KOPaS2 (No. 123) | r2SCAN meta-GGA | splitting of the top two valence bands: 0.90 eV
B2BaO6Sr2 (No. 12) | r2SCAN meta-GGA | splitting of the top two valence bands: 0.15 eV
Ag2Te3Zr (No. 12) | r²SCAN+rVV10 | splitting of the top two valence bands: 0.05 eV
CdFrLiPo2 (No. 119) | r²SCAN+rVV10 | splitting of the top two valence bands: 0.00 eV
CsNa2TaO4 (I-42m) | r2SCAN meta-GGA | splitting of the top two valence bands: 0.00 eV
C6H6O6U (Pnnm) | r²SCAN+rVV10 | splitting of the top two valence bands: 0.00 eV
CdCs3F9Mg2 (No. 164) | r2SCAN meta-GGA | splitting of the top two valence bands: 0.00 eV
AcFI2 (No. 160) | r²SCAN+rVV10 | splitting of the top two valence bands: 0.00 eV
Cs4P6S18Th2 (No. 2) | r²SCAN+rVV10 | splitting of the top two valence bands: 0.03 eV
C9H11AlO2S (No. 2) | r²SCAN+rVV10 | splitting of the top two valence bands: 0.01 eV
Dy2Rb3Te6Tm (No. 12) | r²SCAN+rVV10 | splitting of the top two valence bands: 0.00 eV
C9H15NO7S (P1) | r²SCAN+rVV10 | splitting of the top two valence bands: 0.44 eV